First-principles data

We ran AM05 on V2Ta2CN3 (Pmm2, #25) (remark: doubtful: it includes the strain energy of another functional's geometry) and found that its enthalpy of formation is -1.01 eV per atom. We ran DFT (r2SCAN) on CdLaSi (P63/mmc, #194) and found that its enthalpy of formation is -0.56 eV per atom.